According to AM05, BaCaMg2P2H2 in Imma (remark: doubtful: it includes the strain energy of another functional's geometry) has an enthalpy of mixing ΔH_mix from the P4/nmm end members BaMgPH and CaMgPH of 12.64 meV atom⁻¹.